Simulation summary

Task: estimate the DFT (PBEsol) result for Al₂CoRu₂ (I4/mmm).
Answer: total magnetic moment per atom 0.53 μB per atom

Q: What does hybrid DFT (HSE06) give for a (100) film of Fe2Pd8Ag (about 13 Å thick (on the ordered crystal's own axes))?
A: The total magnetic moment per atom is 0.86 μB per atom.

Task: estimate the DFT (PBEsol) result for a (001)-oriented film of ZrCr₂S₄ (thickness: approx. 11 Å, indexing: ordered cell, substitution: Te for outermost S).
Answer: total magnetic moment per atom 0.43 μB per atom

Task: estimate the DFT (r2SCAN) result for CuUSb₂ (P4/nmm).
Answer: total magnetic moment per atom 0.65 μB per atom

Q: What does DFT (LDA) give for MnB₃ (C2/m)?
A: The total magnetic moment per atom is 0.21 μB per atom.

Q: What does DFT (r2SCAN) give for the (11-20) facet of CoIrRu₂ (P-6m2) (6.7 Å slab)?
A: The total magnetic moment per atom is 0.86 μB per atom.

Q: What does DFT (PBEsol) give for the (110) facet of Al₃NiMn₂ (P4/mmm) (7.8 Å slab)?
A: The total magnetic moment per atom is 0.80 μB per atom.

Q: What does mBEEF give for CuNiCoTi (P4mm)?
A: The total magnetic moment per atom is 0.15 μB per atom.

Q: What does hybrid DFT (HSE06) give for a (11-20)-oriented film of BeK₂Rb₂As₂ (thickness: approx. 8 Å, indexing: ordered cell, substitution: Fe for outermost Be)?
A: The total magnetic moment per atom is 0.38 μB per atom.

Q: What does hybrid DFT (HSE06) give for FePd3 (I4/mmm)?
A: The total magnetic moment per atom is 1.06 μB per atom.
Measurements on FePd3 (Cu3Au type, Pm-3m) find a saturation moment per atom of 1.1 μB (atomically ordered, low temperature).

Task: estimate the hybrid DFT (HSE06) result for the (001) facet of FeCa₃N₃ (Cmcm) (9.9 Å slab).
Answer: total magnetic moment per atom 0.43 μB per atom

Q: What does hybrid DFT (HSE06) give for the (110) facet of FeMn₂Ge (F-43m) (4.0 Å slab)?
A: The total magnetic moment per atom is 2.72 μB per atom.

Q: What does DFT (r2SCAN) give for the (11-20) facet of NiCoV₂Si₂ (R-3m) (5.7 Å slab)?
A: The total magnetic moment per atom is 0.59 μB per atom.

Q: What does LDA+SOC give for a (001)-oriented film of ZnPdYb (around 8 angstroms thick, outermost ytterbium swapped out for cerium) (remark: 4f moments left out)?
A: The total magnetic moment per atom is 0.16 μB per atom.

Task: estimate the PBEsol+SOC result for Rh₂UB₂C (Fmmm).
Answer: total magnetic moment per atom 0.25 μB per atom

Task: estimate the DFT (r2SCAN) result for a (100)-oriented film of IrSr₂O₃ (thickness: approx. 7 Å, indexing: ordered cell, substitution: Cu for outermost Ir) (remark: doubtful).
Answer: total magnetic moment per atom 0.02 μB per atom